Relaxed structures from a DFT study of interstitial Zn at the As core of the 30° Shockley partial in AlAs (F-43m)

They can include metastable forms and reference structures, such as a clean host or a free molecule. Learned potentials proposed many of the starting structures, and made any amorphous part.

The defect in the dipole's cell (Al288As288Zn, charge -1, net moment 1 μB), relaxed in r2SCAN:
577
Lattice="21.4726 -19.6914 0.9582 20.3661 19.6914 -0.876 0 0 16.0645" pbc="T T T"
As 12.512 9.418 -0.379
Al 14.85 10.229 -0.255
Al 28.775 10.256 -0.31
As 17.217 6.14 -0.208
As 24.191 6.137 -0.177
Al 19.542 6.953 -0.174
Al 26.503 6.956 -0.231
As 19.517 9.412 -0.187
As 26.471 9.414 -0.232
Al 21.839 10.23 -0.18
As 14.875 12.693 -0.228
Al 17.208 13.509 -0.152
Al 24.163 13.512 -0.172
Al 24.261 3.68 -0.122
As 21.845 12.691 -0.143
As 17.27 15.968 -0.061
As 24.199 15.974 -0.094
Al 15.153 0.413 0.038
Al 19.602 16.804 -0.036
As 12.847 -0.425 0.1
Al 26.908 -2.861 0.221
Al 12.977 -2.892 0.265
As 29.342 -6.952 0.38
As 31.691 -3.598 0.369
Zn 9.629 -0.661 0.429
Al 10.713 -6.203 0.467
Al 31.67 -6.083 0.472
As 10.684 -3.743 0.467
As 8.396 -6.989 0.6
Al 6.147 -2.888 0.728
Al 34.045 -2.82 0.827
As 6.294 -0.413 0.873
Al 3.997 0.427 0.95
As 41.248 -0.424 1.076
Al 38.959 0.412 1.136
As 34.206 -0.376 1.228
As 4.244 2.882 1.207
Al 6.6 3.683 1.279
As 6.656 6.148 1.371
Al 34.543 3.748 1.479
As 34.587 6.197 1.514
Al 9.002 6.934 1.547
As 32.235 3.022 1.635
Al 11.346 10.266 1.606
As 11.426 2.819 1.672
As 13.704 6.136 1.708
Al 29.956 7.015 1.657
As 29.939 9.46 1.677
Al 13.76 3.674 1.785
Al 27.724 3.686 1.827
As 20.711 6.136 1.84
As 27.664 6.147 1.77
Al 16.038 6.953 1.788
Al 23.028 6.952 1.831
As 16.023 9.414 1.765
As 22.996 9.409 1.824
Al 18.352 10.23 1.82
Al 25.311 10.225 1.786
As 25.302 12.68 1.824
As 30.078 -0.43 1.917
As 18.464 2.864 1.885
As 25.422 2.861 1.891
Al 20.78 3.679 1.898
As 18.367 12.691 1.857
Al 20.692 13.513 1.875
Al 23.067 16.811 1.94
As 23.26 -0.42 2.035
Al 18.615 0.409 2.028
Al 25.564 0.404 2.002
As 20.744 15.973 1.961
As 16.317 -0.416 2.058
As 18.752 -16.816 2.211
Al 21.068 -15.985 2.174
As 21.141 -13.524 2.249
Al 21.141 -6.147 2.248
As 21.083 -3.691 2.176
Al 16.433 -2.873 2.192
Al 23.399 -2.874 2.18
Al 11.784 0.425 2.173
Al 16.527 -12.689 2.308
Al 23.464 -12.703 2.259
As 16.533 -10.234 2.331
As 23.49 -10.243 2.283
Al 18.846 -9.42 2.285
Al 25.819 -9.43 2.327
As 18.825 -6.963 2.265
As 25.812 -6.969 2.295
Al 14.182 -6.162 2.333
As 14.134 -3.705 2.272
As 28.098 -3.69 2.269
Al 30.42 -2.831 2.305
Al 32.209 0.67 2.302
Al 11.894 -9.442 2.445
Al 28.14 -6.148 2.364
As 30.496 -10.277 2.464
As 11.878 -6.992 2.459
As 32.839 -6.945 2.511
Al 7.244 -6.197 2.635
Al 9.569 -3.019 2.573
Al 35.183 -6.159 2.728
As 7.248 -3.749 2.712
As 35.237 -3.698 2.817
As 9.627 -0.581 2.761
Al 37.591 -2.887 2.913
Al 7.423 0.436 2.94
As 2.85 -0.414 2.952
Al 0.554 0.419 3.019
As 37.807 -0.432 3.122
Al 35.508 0.371 3.22
As 7.788 2.86 3.296
As 35.661 2.852 3.446
Al 33.431 7.005 3.537
Al 10.176 3.598 3.617
As 10.176 6.084 3.587
As 12.513 9.419 3.638
Al 31.142 3.828 3.675
As 31.102 6.261 3.662
Al 12.508 6.941 3.693
Al 28.779 10.246 3.706
As 14.964 2.858 3.826
As 28.888 2.861 3.823
As 17.219 6.14 3.809
As 24.193 6.137 3.838
Al 19.543 6.953 3.843
Al 26.503 6.96 3.783
As 19.518 9.412 3.829
As 26.471 9.415 3.783
Al 14.848 10.235 3.762
Al 21.839 10.23 3.836
As 14.869 12.701 3.79
Al 24.162 13.512 3.849
As 21.95 2.859 3.916
Al 17.285 3.683 3.877
Al 24.257 3.679 3.892
As 21.845 12.689 3.874
Al 17.204 13.513 3.867
As 24.201 15.972 3.926
As 19.791 -0.416 4.043
As 26.691 -0.421 4.042
Al 22.091 0.403 4.028
Al 28.994 0.383 3.962
As 17.26 15.973 3.963
Al 19.593 16.807 3.982
Al 15.194 0.411 4.077
As 22.22 -16.81 4.172
Al 17.596 -15.995 4.233
Al 24.553 -15.984 4.183
As 17.604 -3.693 4.202
As 24.578 -3.696 4.21
Al 19.91 -2.871 4.172
Al 26.899 -2.868 4.244
As 12.926 -0.443 4.168
As 17.668 -13.53 4.301
As 24.627 -13.522 4.265
Al 19.982 -12.706 4.264
Al 26.963 -12.713 4.333
As 20.003 -10.244 4.29
As 26.996 -10.244 4.347
Al 15.373 -9.424 4.347
Al 22.322 -9.426 4.287
As 15.351 -6.971 4.332
As 22.309 -6.967 4.264
Al 24.632 -6.153 4.289
Al 17.66 -6.149 4.271
Al 12.99 -2.905 4.296
As 13.064 -10.242 4.432
Al 29.331 -9.427 4.449
As 29.344 -6.948 4.396
As 31.703 -3.59 4.38
Al 10.73 -6.228 4.505
Al 31.674 -6.079 4.486
As 10.726 -3.794 4.546
As 8.405 -7 4.621
Al 6.149 -2.883 4.76
Al 34.08 -2.851 4.83
As 6.277 -0.419 4.92
Al 32.275 0.669 4.89
Al 3.999 0.428 4.981
As 41.219 -0.419 5.092
Al 38.92 0.412 5.165
As 4.243 2.884 5.228
As 34.41 -0.444 5.262
Al 6.601 3.682 5.307
As 6.656 6.148 5.39
Al 34.565 3.753 5.474
As 34.593 6.2 5.523
Al 9.002 6.934 5.566
Al 11.345 10.267 5.622
As 11.414 2.797 5.677
As 32.276 3 5.654
As 13.701 6.125 5.723
Al 29.95 7.018 5.69
As 29.939 9.458 5.702
Al 13.745 3.657 5.798
Al 27.715 3.688 5.816
As 27.659 6.147 5.784
Al 16.032 6.948 5.803
Al 23.03 6.951 5.847
As 16.02 9.41 5.778
As 22.996 9.408 5.84
Al 18.349 10.227 5.835
Al 25.311 10.223 5.803
As 25.302 12.676 5.841
As 18.471 2.865 5.902
As 25.414 2.86 5.904
Al 20.785 3.68 5.916
As 20.714 6.137 5.856
As 18.366 12.686 5.87
Al 20.689 13.511 5.889
As 30.273 -0.363 5.961
Al 18.648 0.411 6.047
Al 25.532 0.403 6.03
As 20.739 15.97 5.973
Al 23.059 16.81 5.953
As 16.367 -0.421 6.079
As 23.237 -0.423 6.057
Al 11.657 0.367 6.127
As 18.741 -16.816 6.227
Al 21.061 -15.985 6.19
As 21.079 -3.692 6.194
Al 16.45 -2.878 6.21
Al 23.394 -2.876 6.198
As 21.138 -13.524 6.265
Al 16.532 -12.687 6.322
Al 23.463 -12.701 6.274
As 16.534 -10.233 6.347
As 23.492 -10.239 6.298
Al 18.846 -9.419 6.301
Al 25.822 -9.425 6.344
As 18.824 -6.963 6.282
As 25.82 -6.961 6.311
Al 21.138 -6.148 6.265
As 14.159 -3.719 6.293
As 28.122 -3.668 6.282
Al 30.45 -2.794 6.318
Al 14.193 -6.172 6.352
Al 28.15 -6.133 6.38
As 30.495 -10.277 6.481
Al 11.904 -9.473 6.463
As 11.904 -7.039 6.475
As 32.835 -6.945 6.528
Al 9.564 -2.979 6.581
Al 7.245 -6.198 6.651
As 7.251 -3.757 6.733
Al 35.178 -6.158 6.753
As 35.223 -3.696 6.857
Al 37.574 -2.878 6.938
As 9.596 -0.596 6.924
As 2.825 -0.415 6.96
Al 0.543 0.423 7.024
Al 7.428 0.406 6.972
As 37.756 -0.419 7.168
Al 35.458 0.436 7.302
As 7.784 2.845 7.316
As 35.658 2.895 7.474
Al 10.171 3.585 7.622
As 10.175 6.076 7.601
Al 33.432 6.984 7.555
Al 31.119 3.758 7.667
As 31.112 6.207 7.67
Al 12.505 6.938 7.705
As 12.512 9.417 7.653
Al 28.774 10.247 7.723
As 14.965 2.855 7.835
As 28.852 2.883 7.83
As 17.218 6.141 7.824
Al 26.502 6.952 7.801
As 19.516 9.412 7.846
As 26.47 9.407 7.8
Al 14.848 10.228 7.777
As 14.873 12.692 7.804
Al 29.025 0.434 7.914
As 21.953 2.859 7.935
Al 17.283 3.683 7.889
Al 24.262 3.679 7.911
As 24.191 6.135 7.856
Al 19.542 6.953 7.858
Al 21.837 10.229 7.852
As 21.84 12.688 7.889
Al 17.205 13.508 7.88
Al 24.157 13.512 7.861
As 24.19 15.97 7.94
As 26.725 -0.412 8.031
As 17.263 15.967 7.97
Al 19.593 16.804 7.994
As 12.938 -0.446 8.105
As 19.794 -0.417 8.075
Al 15.197 0.403 8.064
Al 22.09 0.403 8.058
As 22.215 -16.808 8.187
Al 24.549 -15.981 8.199
As 17.609 -3.696 8.226
As 24.583 -3.69 8.224
Al 19.913 -2.872 8.193
Al 17.601 -15.986 8.255
As 17.668 -13.522 8.319
As 24.625 -13.519 8.28
Al 19.983 -12.702 8.281
As 20.003 -10.24 8.306
Al 22.323 -9.423 8.303
As 22.31 -6.963 8.28
Al 17.66 -6.152 8.292
Al 24.635 -6.149 8.304
Al 12.988 -2.903 8.296
Al 26.907 -2.862 8.253
Al 26.963 -12.716 8.351
As 26.995 -10.247 8.364
Al 15.371 -9.431 8.367
As 15.354 -6.978 8.355
As 29.341 -6.95 8.413
As 31.69 -3.597 8.401
As 13.065 -10.262 8.458
Al 29.329 -9.427 8.465
Al 10.745 -6.267 8.501
Al 31.67 -6.082 8.504
As 10.748 -3.856 8.508
As 8.407 -7.005 8.634
Al 6.134 -2.874 8.764
Al 34.045 -2.819 8.859
As 6.203 -0.41 8.933
Al 3.947 0.432 8.996
As 41.233 -0.424 9.1
Al 38.948 0.414 9.164
As 4.234 2.885 9.245
As 34.209 -0.375 9.259
Al 6.603 3.669 9.319
As 6.655 6.139 9.41
Al 34.543 3.748 9.514
As 34.586 6.196 9.553
Al 9.001 6.93 9.577
Al 11.345 10.265 9.637
As 11.432 2.806 9.684
As 32.235 3.021 9.668
As 13.705 6.132 9.735
Al 29.955 7.008 9.69
As 29.941 9.451 9.71
Al 13.752 3.667 9.806
As 27.663 6.143 9.803
Al 16.035 6.951 9.818
As 16.021 9.413 9.796
Al 25.31 10.222 9.816
As 18.466 2.864 9.916
As 25.421 2.86 9.925
Al 20.78 3.679 9.93
Al 27.724 3.683 9.86
As 20.711 6.136 9.872
Al 23.027 6.951 9.863
As 22.995 9.407 9.855
Al 18.349 10.228 9.851
As 18.362 12.688 9.889
As 25.301 12.676 9.851
Al 20.685 13.51 9.905
As 30.079 -0.429 9.95
Al 25.564 0.403 10.037
As 20.73 15.969 9.992
Al 23.049 16.808 9.964
As 9.529 -0.607 10.065
As 16.34 -0.419 10.095
As 23.26 -0.42 10.074
Al 11.712 0.37 10.06
Al 18.628 0.41 10.067
As 18.747 -16.815 10.243
Al 21.062 -15.982 10.206
As 21.084 -3.691 10.214
Al 16.444 -2.875 10.227
Al 23.399 -2.875 10.215
As 21.138 -13.522 10.281
Al 16.527 -12.69 10.343
Al 23.462 -12.701 10.29
As 23.489 -10.241 10.315
Al 18.845 -9.42 10.32
As 18.825 -6.963 10.302
As 25.811 -6.968 10.328
Al 21.141 -6.148 10.283
As 14.152 -3.714 10.304
As 28.097 -3.689 10.302
Al 30.42 -2.831 10.338
Al 32.211 0.669 10.335
As 16.533 -10.235 10.368
Al 25.818 -9.429 10.36
Al 14.19 -6.168 10.368
Al 28.14 -6.147 10.397
As 30.495 -10.279 10.496
Al 11.904 -9.473 10.484
As 11.901 -7.038 10.497
As 32.838 -6.946 10.543
Al 9.563 -2.977 10.477
Al 7.244 -6.195 10.656
As 7.253 -3.754 10.731
Al 35.182 -6.159 10.76
As 35.236 -3.698 10.849
Al 37.589 -2.887 10.946
Al 7.496 0.383 10.919
As 2.791 -0.417 10.98
Al 0.515 0.423 11.052
As 37.807 -0.432 11.156
Al 35.509 0.37 11.254
As 7.804 2.824 11.328
As 35.66 2.852 11.481
Al 10.18 3.589 11.621
As 10.179 6.077 11.615
Al 33.431 7.005 11.579
Al 31.143 3.828 11.709
As 31.103 6.261 11.697
Al 12.509 6.94 11.717
As 12.513 9.418 11.669
Al 28.779 10.243 11.734
As 14.959 2.859 11.85
As 17.217 6.139 11.84
Al 26.503 6.959 11.815
As 26.471 9.413 11.814
Al 14.847 10.235 11.793
As 14.868 12.7 11.822
As 21.948 2.858 11.949
As 28.888 2.861 11.857
Al 17.281 3.68 11.905
Al 24.256 3.678 11.925
As 24.192 6.136 11.87
Al 19.541 6.951 11.874
As 19.516 9.41 11.861
Al 21.837 10.227 11.867
As 21.841 12.686 11.903
Al 17.203 13.512 11.9
Al 24.157 13.508 11.871
As 24.188 15.967 11.949
Al 28.995 0.383 11.996
As 17.257 15.972 11.997
Al 19.59 16.806 12.016
As 12.875 -0.441 12.11
As 19.786 -0.416 12.089
As 26.693 -0.421 12.077
Al 15.155 0.407 12.073
Al 22.087 0.403 12.067
As 22.21 -16.807 12.205
Al 24.545 -15.978 12.212
As 17.604 -3.691 12.243
As 24.578 -3.696 12.244
Al 19.91 -2.871 12.21
Al 17.594 -15.995 12.267
As 17.668 -13.53 12.335
As 24.623 -13.517 12.298
Al 19.982 -12.705 12.298
As 20.002 -10.244 12.324
Al 22.322 -9.426 12.32
As 22.309 -6.967 12.298
Al 24.633 -6.153 12.322
Al 17.659 -6.147 12.31
Al 12.984 -2.896 12.302
Al 26.899 -2.868 12.278
Al 26.962 -12.713 12.363
As 26.995 -10.244 12.379
Al 15.372 -9.421 12.386
As 15.351 -6.968 12.374
As 29.344 -6.949 12.429
As 31.703 -3.59 12.413
As 13.065 -10.243 12.484
Al 29.332 -9.428 12.481
Al 10.727 -6.228 12.499
Al 31.674 -6.079 12.518
As 10.718 -3.792 12.473
As 8.403 -7.002 12.643
Al 6.133 -2.89 12.759
Al 34.08 -2.852 12.863
As 6.218 -0.42 12.879
Al 32.278 0.669 12.924
Al 3.956 0.435 12.979
As 41.212 -0.42 13.137
Al 38.915 0.411 13.205
As 34.412 -0.445 13.296
As 4.241 2.885 13.253
Al 6.606 3.676 13.314
As 6.657 6.142 13.419
Al 34.565 3.753 13.511
As 34.595 6.2 13.563
Al 9.004 6.928 13.59
As 11.428 2.821 13.705
As 32.277 3 13.688
Al 29.951 7.023 13.723
As 29.937 9.466 13.734
Al 11.345 10.265 13.653
Al 13.757 3.673 13.824
Al 27.715 3.69 13.849
As 13.704 6.136 13.752
As 27.66 6.151 13.816
Al 16.037 6.952 13.833
As 16.022 9.414 13.81
Al 25.31 10.221 13.833
As 18.463 2.863 13.933
As 25.414 2.862 13.937
Al 20.78 3.677 13.948
As 20.711 6.135 13.889
Al 23.028 6.95 13.879
As 22.994 9.406 13.871
Al 18.351 10.228 13.867
As 18.368 12.688 13.903
As 25.297 12.675 13.867
Al 20.692 13.511 13.921
As 30.275 -0.363 13.994
As 20.744 15.971 14.005
Al 23.064 16.81 13.98
As 16.31 -0.415 14.106
As 23.237 -0.423 14.093
Al 11.721 0.401 14.087
Al 18.612 0.409 14.08
Al 25.532 0.404 14.063
Al 21.058 -15.985 14.224
As 21.079 -3.692 14.229
Al 16.434 -2.871 14.242
Al 23.394 -2.876 14.232
As 9.491 -0.586 14.16
As 18.739 -16.817 14.261
As 21.138 -13.524 14.298
Al 23.462 -12.701 14.307
As 23.492 -10.239 14.331
Al 18.847 -9.419 14.336
As 18.824 -6.963 14.318
As 25.821 -6.96 14.344
Al 21.139 -6.148 14.299
As 14.134 -3.701 14.32
As 28.123 -3.668 14.315
Al 16.533 -12.686 14.356
As 16.535 -10.232 14.383
Al 25.822 -9.424 14.375
Al 14.182 -6.158 14.384
Al 28.151 -6.133 14.412
Al 30.45 -2.794 14.35
As 30.496 -10.282 14.512
Al 11.895 -9.442 14.501
As 11.88 -6.993 14.51
Al 9.541 -3.02 14.475
As 32.836 -6.946 14.561
Al 7.239 -6.204 14.669
As 7.235 -3.758 14.743
Al 35.178 -6.158 14.786
As 35.224 -3.697 14.89
Al 7.372 0.442 14.88
Al 37.575 -2.879 14.973
As 2.843 -0.415 14.994
Al 0.553 0.42 15.063
As 37.758 -0.42 15.209
Al 35.46 0.434 15.338
As 7.792 2.846 15.339
As 35.66 2.892 15.507
Al 10.182 3.592 15.648
As 10.177 6.078 15.636
Al 33.429 6.997 15.588
Al 31.12 3.762 15.699
As 31.112 6.212 15.702
Al 12.509 6.94 15.737
Al 29.027 0.435 15.945
As 14.957 2.862 15.871
As 28.853 2.885 15.862
Al 17.282 3.682 15.923
As 21.951 2.859 15.967
As 19.778 -0.417 16.1
As 26.727 -0.411 16.063
Al 22.08 0.403 16.087
As 22.219 -16.809 16.218
Al 24.552 -15.982 16.225
Al 19.906 -2.872 16.224
Al 17.603 -15.987 16.289
As 24.626 -13.521 16.313
Al 19.984 -12.703 16.315
As 20.006 -10.242 16.339
Al 22.325 -9.424 16.336
As 22.313 -6.964 16.313
Al 17.656 -6.149 16.323
Al 24.636 -6.149 16.336
As 17.598 -3.692 16.255
As 24.585 -3.691 16.256
As 17.67 -13.524 16.352
Al 26.963 -12.714 16.377
As 26.995 -10.246 16.394
Al 15.369 -9.425 16.398
As 15.346 -6.969 16.385
As 13.059 -10.244 16.49
Al 29.33 -9.429 16.496
